Q: What does HSE give for Zn3BeSe4 (I-42m)?
A: The 300 K lattice thermal conductivity (LTC) along a from the Peierls–Boltzmann equation using HSE06 is 15.21 W m-1 K-1, the lattice thermal conductivity κb at 300 K from HSE06 BTE calculations is 15.21 W m-1 K-1, the HSE06 κph(300 K) along the crystallographic c axis from the Peierls–Boltzmann equation is 14.89 W m-1 K-1, the Λ at κ_cum/κL = 0.5 (HSE06 phonon BTE, 300 K) is 161.5 nm, the isotopically pure mean κL at 300 K (HSE06, BTE) is 16.09 W m-1 K-1 and the four-phonon scattering fraction for heat-carrying phonons at 300 K (BTE, HSE06) is 12.2 %.